We ran r²SCAN on IrPd₂Al₄ (Cmmm) and found that its colour parameter L* is 78, its a* value is -5, its b* coordinate in CIELAB colour space is 11 and its metric chroma C*ab is 12.

We ran r2SCAN+rVV10 shifted to the HSE06 gap on C₂H₈FN₄O₄P (Cc) and found that its index of refraction for b-polarized light (589 nm) is 1.50, its index of refraction at 589 nm for light polarized 20° from the c-axis is 1.63 and its refractive index n at 11° from [100] (λ = 589 nm) is 1.67.

We ran r²SCAN on Ca₂MgAl₂ (Immm) and found that its reflectance at 450 nm is 59 %, its reflectance at 550 nm is 66 %, its reflectance at 633 nm is 70 % and its reflectance at 650 nm is 70 %.

When NaNO (P21/c) is calculated with r²SCAN, the stiffness coefficient c46 is -0.2 GPa.

We ran r2SCAN+U on K2NiF4-type Rb₂MnF₄ and found that its volume is 18 A^3/atom.

We ran r²SCAN on NbW3Mo4 (Pmmm) and found that its average Bader charge of Nb is 0.73 e, its average Bader charge of W is -0.13 e and its average Bader charge of Mo is -0.09 e.

We ran r2SCAN+U on Co2TeO3 (C2/c) and found that its 2p orbital population per O atom (occupied states) is 5.1 and its DOS-weighted average of E − E_VBM over occupied O 2p states is -5.08 eV.

We ran r²SCAN on Mn3V3Se8 (R-3m) and found that its minimum manganese–selenium bond distance d_min is 2.47 Å and its minimum vanadium–selenium bond distance d_min is 2.57 Å.